{"formula": "the aqueous cleavage of the Si-O bond of Si(OSiH3)2(OH)-OSiH3 (a cluster model of SiO2) by HF with acetic acid", "case": "3 further explicit waters, etchant at 1 mol/L, its parts already together, associative path", "xc": "PBE0-D3(BJ)/SMD//B3LYP-D4", "remark": "this method missed its lab check; in ωB97M-V/SMD it lies below a neighboring minimum, so is no barrier from that side", "free energy of the hydrogen-transfer transition state TS2 with respect to the isolated reactants at 25 °C [kJ mol⁻¹]": 46.0, "Gibbs free energy of TS3 (Si-O bond cleavage) relative to the separated reactants at 25 °C [kJ mol⁻¹]": 49.0}
{"formula": "hexagonal La2O3", "case": "vanadium atom occupying a La lattice site, in its lowest form at each charge", "xc": "HSE06 hybrid DFT", "remark": "the supercell may bias an open shell's anisotropy; not checked against measurements", "thermodynamic transition level ε(+2/+1) relative to the valence band maximum at a hydrostatic volumetric strain of -1.5% [eV]": 2.424, "thermodynamic transition level ε(+2/+1) relative to the valence band maximum at a hydrostatic volumetric strain of +1.5% [eV]": 2.567, "thermodynamic transition level ε(+2/+1) relative to the valence band maximum under -2% biaxial strain in the (001) plane [eV]": 2.444, "thermodynamic transition level ε(+2/+1) relative to the valence band maximum under +2% biaxial strain in the (001) plane [eV]": 2.482, "(+2/+1) charge transition level above the VBM at -1% strain under uniaxial stress along [100], most favorable defect orientation [eV]": 2.453, "(+2/+1) charge transition level above the VBM at +1% strain under uniaxial stress along [100], most favorable defect orientation [eV]": 2.475}